Computed values

formula, symmetry, case, method, remark, result
hafnon (HfSiO₄), -, substitutional tungsten impurity at the silicon site (W_Si), DD-RSH-CAM, -, photoluminescence linewidth at 300 K for recombination of a conduction-band electron with the defect in charge state +2 0.90 eV
AlInP₂, #115, substitutional vanadium impurity at the aluminum site, HSE06 hybrid DFT, this method missed its lab check on levels, "spectral width of the emission at T = 300 K (h⁺ capture, initial q = -1) 0.28 eV"
luzonite AlGa₃As₄, #215, "substitutional platinum impurity at the aluminum site (Pt_Al), ordered alloy", DD-RSH-CAM, a lower state may be missing, photoluminescence linewidth at 300 K for recombination of a conduction-band electron with the defect in charge state 0 0.23 eV
Zn₄SeS₃, #215, "interstitial tungsten (Wᵢ), ordered alloy", HSE06 hybrid DFT, a lower state may be missing; this method missed its lab check on levels, "spectral width of the emission at T = 300 K (h⁺ capture, initial q = +1) 0.31 eV"
Al₄Sb₃As, #215, "substitutional platinum impurity at the aluminum site (Pt_Al), ordered alloy", DD-RSH-CAM, -, "spectral width of the emission at T = 300 K (h⁺ capture, initial q = -1) 0.22 eV"
corundum-type Ga₂O₃, -, substitutional cobalt impurity at the gallium site (Co_Ga), HSE06 hybrid DFT, this method missed its lab check on levels, photoluminescence linewidth at 300 K for recombination of a conduction-band electron with the defect in charge state +1 0.59 eV
YAG (Al₅Y₃O₁₂), -, "substitutional copper impurity at the aluminum site (Cu_Al), site 16a, first coordination shell 6 × O, average site–O distance 1.92 Å", DD-RSH-CAM, this method missed its lab check on levels, photoluminescence linewidth at 300 K for recombination of a conduction-band electron with the defect in charge state 0 0.82 eV
1T-HfS2, P-3m1, Pd on Hf's site, HSE06 hybrid DFT, a lower state may be missing, "spectral width of the emission at T = 300 K (h⁺ capture, initial q = -1) 0.45 eV"
GeSi3, P-4m2, "Ce on Ge's site, an ordered alloy", DD-RSH-CAM, a charge may not be stable; this method missed its lab check on levels, "spectral width of the emission at T = 300 K (h⁺ capture, initial q = -1) 0.22 eV"
beta-SiC, -, substitutional boron impurity at the silicon site (B_Si), HSE06 hybrid DFT, not checked against measurements, photoluminescence linewidth at 300 K for recombination of a conduction-band electron with the defect in charge state 0 0.62 eV
diamond (C), -, interstitial zinc (Znᵢ), DD-RSH-CAM, a lower state may be missing; not converged with the cell's size; this method missed its lab check on levels, "spectral width of the emission at T = 300 K (h⁺ capture, initial q = -1) 0.38 eV"
rhombohedral YOF, -, substitutional rhodium impurity at the yttrium site (Rh_Y), HSE06 hybrid DFT, -, "spectral width of the emission at T = 300 K (h⁺ capture, initial q = -2) 0.71 eV"
Zn₃MgSe₄, #215, "substitutional palladium impurity at the magnesium site (Pd_Mg), ordered alloy", DD-RSH-CAM, -, "spectral width of the emission at T = 300 K (h⁺ capture, initial q = -1) 0.32 eV"
AlGa₇As₈, #216, "substitutional palladium impurity at the aluminum site (Pd_Al), ordered alloy", DD-RSH-CAM, -, photoluminescence linewidth at 300 K for recombination of a conduction-band electron with the defect in charge state 0 0.18 eV
AlGa₃P₄, #215, "substitutional silicon impurity at the phosphorus site (Si_P), ordered alloy", DD-RSH-CAM, not converged with the cell's size; this method missed its lab check on levels, photoluminescence linewidth at 300 K for recombination of a conduction-band electron with the defect in charge state 0 0.32 eV
wurtzite BeO, -, substitutional rhenium impurity at the beryllium site (Re_Be), DD-RSH-CAM, -, "spectral width of the emission at T = 300 K (h⁺ capture, initial q = 0) 0.89 eV"